amorphous gallium-zinc oxide (1:1 Ga:Zn), O atom (bonded to 2 Ga and 1 Zn; 2.74 Å from the defect) at interstitial H (charge -1; as H on metal; nearest metals Zn at 1.6 Å, Zn at 1.7 Å, Ga at 2.8 Å, Ga at 3.3 Å and Zn at 3.4 Å) by LAK on r²SCAN geometries (remark: such values missed their lab check; a learned potential made the glass; usually not the lowest form at this charge; includes a lasting rearrangement of the glass) -> quadrupole coupling C_Q of ¹⁷O 3.53 MHz
amorphous indium-gallium oxide (1:5 In:Ga), O atom (bonded to 3 Ga; 2.87 Å from the defect) at interstitial H (charge -1; as H on metal; nearest metals Ga at 1.6 Å, Ga at 2.3 Å, Ga at 2.4 Å, Ga at 2.8 Å and Ga at 3.0 Å) by LAK on r²SCAN geometries (remark: such values missed their lab check; a learned potential made the glass; usually not the lowest form at this charge) -> quadrupole coupling C_Q of ¹⁷O 4.83 MHz
amorphous gallium-zinc oxide (2:1 Ga:Zn), O atom (bonded to 2 Ga and 1 Zn; 2.87 Å from the defect) at interstitial H (charge +1; as a hydroxyl; nearest metals Ga at 2.4 Å, Ga at 2.5 Å, Zn at 2.5 Å, Ga at 2.6 Å and Ga at 3.4 Å) by HSE06 on r²SCAN geometries (remark: such values missed their lab check; a learned potential made the glass; includes a lasting rearrangement of the glass) -> quadrupole coupling C_Q of ¹⁷O 5.90 MHz
amorphous indium-zinc oxide (5:1 In:Zn), O atom (bonded to 4 In; 3.99 Å from the defect) at an O vacancy with one H 4.1 Å away (charge +1; as H on metal; the missing O was bonded to 4 In; the metals nearest to the vacant site are In at 2.2 Å, In at 2.3 Å, In at 2.5 Å, In at 2.7 Å and Zn at 2.9 Å) by LAK on r²SCAN geometries (remark: such values missed their lab check; a learned potential made the glass) -> quadrupole coupling C_Q of ¹⁷O 1.45 MHz
amorphous indium-zinc oxide (1:3 In:Zn), O atom (bonded to 1 In and 3 Zn; to 2 In and 2 Zn without the defect; 2.64 Å from the defect) at an O vacancy (charge 0; the missing O was bonded to 4 Zn; nearest metals Zn at 1.2 Å, Zn at 1.5 Å, Zn at 2.6 Å, Zn at 3.0 Å and Zn at 3.0 Å) by DFT (r2SCAN) (remark: such values missed their lab check; a learned potential made the glass; it may ionize in a larger cell; includes a lasting rearrangement of the glass) -> quadrupole coupling C_Q of ¹⁷O -2.12 MHz, field-gradient asymmetry η 0.17
amorphous In-Ga-Zn-O (In:Ga:Zn = 3:2:1), O atom (bonded to 3 In and 1 Zn at 2.09 to 2.18 Å), defect-free, quenched sample 8 by r²SCAN with semicore states (remark: such values missed their lab check; a learned potential made the glass) -> quadrupole coupling C_Q of ¹⁷O 2.39 MHz
amorphous indium-gallium oxide (1:2 In:Ga), O atom (bonded to 3 Ga at 1.88 to 1.99 Å), defect-free, quenched sample 3 by LAK on r²SCAN geometries (remark: such values missed their lab check; a learned potential made the glass) -> quadrupole coupling C_Q of ¹⁷O 5.06 MHz
amorphous indium-gallium oxide (2:1 In:Ga), O atom (bonded to 3 Ga; to 1 In and 3 Ga without the defect; 2.64 Å from the defect) at an O vacancy with one H 4.1 Å away (charge -1; as H on metal; the missing O was bonded to 1 In and 2 Ga; the metals nearest to the vacant site are In at 1.6 Å, In at 1.6 Å, In at 2.9 Å, In at 3.2 Å and Ga at 3.5 Å) by HSE06 on r²SCAN geometries (remark: such values missed their lab check; a learned potential made the glass; metals trap two of the electrons, and in HSE06 such forms are almost never as stable as charge +1) -> quadrupole coupling C_Q of ¹⁷O 3.56 MHz
amorphous Ga-Zn oxide (Ga:Zn = 1:5), O atom (bonded to 2 Ga and 1 Zn; 3.02 Å from the defect) at an O vacancy (charge 0; the missing O was bonded to 2 Ga and 1 Zn; nearest metals Ga at 1.6 Å, Ga at 1.8 Å, Zn at 2.5 Å, Zn at 3.0 Å and Zn at 3.4 Å) by LAK on r²SCAN geometries (remark: such values missed their lab check; a learned potential made the glass; the sign means little, as η is near 1) -> quadrupole coupling C_Q of ¹⁷O 4.18 MHz
amorphous In-Ga-Zn oxide (In:Ga:Zn = 2:1:2), O atom (bonded to 2 Ga and 1 Zn; 3.21 Å from the defect) at an O vacancy holding one H (charge -1; as H on metal; the missing O was bonded to 1 In, 1 Ga and 1 Zn; nearest metals Ga at 1.5 Å, Zn at 1.9 Å, In at 2.0 Å, Zn at 3.4 Å and Zn at 3.7 Å) by LAK on r²SCAN geometries (remark: such values missed their lab check; a learned potential made the glass; it may ionize in a larger cell; metals trap two of the electrons, and in HSE06 such forms are almost never as stable as charge +1; the sign means little, as η is near 1) -> quadrupole coupling C_Q of ¹⁷O -4.05 MHz
amorphous In-Ga-Zn-O (In:Ga:Zn = 1:1:2), O atom (bonded to 3 In and 1 Zn at 1.95 to 2.23 Å), defect-free, quenched sample 8 by r²SCAN with semicore states (remark: such values missed their lab check; a learned potential made the glass) -> quadrupole coupling C_Q of ¹⁷O -1.75 MHz
amorphous In-Ga-Zn-O (In:Ga:Zn = 1:3:2), O atom (bonded to 2 Ga and 1 Zn at 1.85 to 1.94 Å), defect-free, quenched sample 6 by r²SCAN with semicore states (remark: such values missed their lab check; a learned potential made the glass; the sign means little, as η is near 1) -> quadrupole coupling C_Q of ¹⁷O 5.82 MHz
amorphous indium-zinc oxide (2:1 In:Zn), O atom (bonded to 3 In and 1 Zn; 3.72 Å from the defect) at two interstitial H from a split H2 (charge 0; as one H on metal and a hydroxyl; the metals nearest to either H are Zn at 1.8 Å, In at 2.0 Å, Zn at 2.5 Å, In at 2.6 Å and In at 2.6 Å) by DFT (r2SCAN) (remark: such values missed their lab check; a learned potential made the glass) -> quadrupole coupling C_Q of ¹⁷O 2.02 MHz, field-gradient asymmetry η 0.88
amorphous In-Ga-Zn-O (In:Ga:Zn = 4:1:1), O atom (bonded to 2 In and 1 Ga; 3.33 Å from the defect) at interstitial H (charge -1; as H on metal; nearest metals Ga at 1.6 Å, In at 2.8 Å, In at 3.1 Å, In at 3.3 Å and Ga at 3.3 Å) by LAK on r²SCAN geometries (remark: such values missed their lab check; a learned potential made the glass; usually not the lowest form at this charge) -> quadrupole coupling C_Q of ¹⁷O 3.73 MHz
amorphous indium-gallium oxide (3:1 In:Ga), O atom (bonded to 3 In and 1 Ga at 2.04 to 2.22 Å), defect-free, quenched sample 5 by r²SCAN with semicore states (remark: such values missed their lab check; a learned potential made the glass) -> quadrupole coupling C_Q of ¹⁷O 2.67 MHz
amorphous form of In2O3, O atom (bonded to 4 In; 3.35 Å from the defect) at an O vacancy (charge +2; the missing O was bonded to 4 In; nearest metals In at 2.4 Å, In at 2.4 Å, In at 2.4 Å, In at 2.5 Å and In at 3.1 Å) by DFT (r2SCAN) (remark: such values missed their lab check; a learned potential made the glass) -> quadrupole coupling C_Q of ¹⁷O 2.04 MHz, field-gradient asymmetry η 0.21
amorphous In-Ga-Zn-O (In:Ga:Zn = 1:4:1), O atom (bonded to 2 Ga and 1 Zn; 3.10 Å from the defect) at an O vacancy (charge 0; the missing O was bonded to 1 In, 1 Ga and 1 Zn; nearest metals Ga at 1.5 Å, In at 1.6 Å, Zn at 2.2 Å, Ga at 3.3 Å and Ga at 3.6 Å) by HSE06 on r²SCAN geometries (remark: such values missed their lab check; a learned potential made the glass) -> quadrupole coupling C_Q of ¹⁷O 6.25 MHz
amorphous form of Ga2O3, O atom (bonded to 3 Ga; 3.15 Å from the defect) (the lower in coupling of 2 such) at an O vacancy holding two H (charge +2; as one H on metal and a hydroxyl; the missing O was bonded to 3 Ga; nearest metals Ga at 1.7 Å, Ga at 2.1 Å, Ga at 2.9 Å, Ga at 3.3 Å and Ga at 3.4 Å) by DFT (r2SCAN) (remark: such values missed their lab check; a learned potential made the glass) -> quadrupole coupling C_Q of ¹⁷O 4.69 MHz, field-gradient asymmetry η 0.78
amorphous gallium-zinc oxide (5:1 Ga:Zn), O atom (bonded to 2 Ga and 1 Zn at 1.84 to 2.11 Å), defect-free, quenched sample 7 by LAK on r²SCAN geometries (remark: such values missed their lab check; a learned potential made the glass) -> quadrupole coupling C_Q of ¹⁷O 4.70 MHz
amorphous indium-zinc oxide (1:5 In:Zn), O atom (bonded to 2 In and 3 Zn at 2.03 to 2.42 Å), defect-free, quenched sample 5 by LAK on r²SCAN geometries (remark: such values missed their lab check; a learned potential made the glass) -> quadrupole coupling C_Q of ¹⁷O -1.61 MHz
amorphous In-Ga-Zn-O (In:Ga:Zn = 1:1:4), O atom (bonded to 1 In, 1 Ga and 1 Zn; 2.71 Å from the defect) at interstitial H (charge +1; as a hydroxyl; nearest metals Zn at 2.4 Å, In at 2.5 Å, Zn at 2.5 Å, In at 2.6 Å and Zn at 2.7 Å) by DFT (r2SCAN) (remark: such values missed their lab check; a learned potential made the glass; includes a lasting rearrangement of the glass; the sign means little, as η is near 1) -> quadrupole coupling C_Q of ¹⁷O -2.95 MHz, field-gradient asymmetry η 0.95
amorphous gallium-zinc oxide (1:2 Ga:Zn), O atom (bonded to 1 Ga and 3 Zn; to 1 Ga and 2 Zn without the defect; 3.74 Å from the defect) at interstitial H (charge +1; as a hydroxyl; nearest metals Ga at 2.4 Å, Zn at 2.5 Å, Zn at 2.6 Å, Zn at 2.8 Å and Ga at 2.9 Å) by LAK on r²SCAN geometries (remark: such values missed their lab check; a learned potential made the glass; includes a lasting rearrangement of the glass) -> quadrupole coupling C_Q of ¹⁷O -2.75 MHz
amorphous In-Zn oxide (In:Zn = 1:1), O atom (bonded to 2 In and 1 Zn; 3.66 Å from the defect) at interstitial H (charge -1; as a hydroxyl; nearest metals Zn at 2.3 Å, In at 2.5 Å, Zn at 2.5 Å, Zn at 2.7 Å and In at 3.0 Å) by HSE06 on r²SCAN geometries (remark: such values missed their lab check; a learned potential made the glass; it may ionize in a larger cell; metals trap two of the electrons, and in HSE06 such forms are almost never as stable as charge +1; includes a lasting rearrangement of the glass) -> quadrupole coupling C_Q of ¹⁷O 5.79 MHz
amorphous In-Ga-Zn oxide (In:Ga:Zn = 1:3:6), O atom (bonded to 1 Ga and 2 Zn; to 1 Ga and 3 Zn without the defect; 1.94 Å from the defect) at interstitial H (charge +1; as a hydroxyl; nearest metals Ga at 2.4 Å, Zn at 2.6 Å, Zn at 2.6 Å, Ga at 2.8 Å and Zn at 3.1 Å) by HSE06 on r²SCAN geometries (remark: such values missed their lab check; a learned potential made the glass) -> quadrupole coupling C_Q of ¹⁷O 4.87 MHz
amorphous indium-gallium oxide (1:1 In:Ga), O atom (bonded to 3 In; 2.89 Å from the defect) at an O vacancy holding one H (charge +1; as H on metal; the missing O was bonded to 1 In and 2 Ga; nearest metals Ga at 1.9 Å, Ga at 1.9 Å, In at 2.4 Å, In at 3.4 Å and Ga at 3.5 Å) by LAK on r²SCAN geometries (remark: such values missed their lab check; a learned potential made the glass) -> quadrupole coupling C_Q of ¹⁷O 5.56 MHz
amorphous In-Ga-Zn-O (In:Ga:Zn = 1:2:1), O atom (bonded to 1 In and 2 Ga; 2.59 Å from the defect) at interstitial H (charge -1; as a hydroxyl; nearest metals Ga at 2.5 Å, Ga at 2.5 Å, Ga at 2.8 Å, In at 2.8 Å and In at 3.0 Å) by HSE06 on r²SCAN geometries (remark: such values missed their lab check; a learned potential made the glass; it may ionize in a larger cell; metals trap two of the electrons, and in HSE06 such forms are almost never as stable as charge +1; includes a lasting rearrangement of the glass) -> quadrupole coupling C_Q of ¹⁷O 5.32 MHz
amorphous In-Ga-Zn oxide (In:Ga:Zn = 2:3:1), O atom (bonded to 2 In and 1 Ga at 1.95 to 2.04 Å), defect-free, quenched sample 4 by r²SCAN with semicore states (remark: such values missed their lab check; a learned potential made the glass) -> quadrupole coupling C_Q of ¹⁷O 2.66 MHz
amorphous In-Ga-Zn-O (In:Ga:Zn = 5:1:6), O atom (bonded to 2 In and 2 Zn; 2.91 Å from the defect) at an O vacancy holding one H (charge -1; as H on metal; the missing O was bonded to 4 In; nearest metals In at 1.5 Å, In at 2.1 Å, In at 2.2 Å, In at 2.5 Å and Zn at 3.7 Å) by DFT (r2SCAN) (remark: such values missed their lab check; a learned potential made the glass; it may ionize in a larger cell; metals trap two of the electrons, and in HSE06 such forms are almost never as stable as charge +1) -> quadrupole coupling C_Q of ¹⁷O -2.88 MHz, field-gradient asymmetry η 0.56
amorphous In-Ga-Zn oxide (In:Ga:Zn = 10:1:1), O atom (bonded to 4 In at 2.15 to 2.56 Å), defect-free, quenched sample 7 by LAK on r²SCAN geometries (remark: such values missed their lab check; a learned potential made the glass) -> quadrupole coupling C_Q of ¹⁷O 4.52 MHz
amorphous indium-zinc oxide (1:2 In:Zn), O atom (bonded to 1 In and 3 Zn; 3.67 Å from the defect) at interstitial H (charge +1; as a hydroxyl; nearest metals Zn at 2.4 Å, Zn at 2.5 Å, Zn at 2.5 Å, In at 2.6 Å and Zn at 2.6 Å) by DFT (r2SCAN) (remark: such values missed their lab check; a learned potential made the glass) -> quadrupole coupling C_Q of ¹⁷O -2.15 MHz, field-gradient asymmetry η 0.63